Formula, Space group, System, Theory, Remark, Result
RbHS, Cmc21, at 3 GPa, DFT-r2SCAN, -, enthalpy difference with respect to the Cmcm structure 4.340 meV per atom
Sr₂SnO₃Se, "Ama2, No. 40", -, DFT-PBEsol, without LO-TO splitting, highest Γ-point phonon frequency 633 cm^-1
L12 Pt₃Ag, -, "+2% uniaxial strain along [110], other dimensions held", DFT-r2SCAN, -, frequency of the lowest Γ-point optical mode (negative values denote imaginary frequencies) 110.5 cm^-1
MgLuAlO₄, "Imma, No. 74", +2% uniaxial strain along [010], r2SCAN+D3(BJ)-ATM, -, ⟨ε∞⟩ 3.354; polarization-averaged long-wavelength refractive index 1.831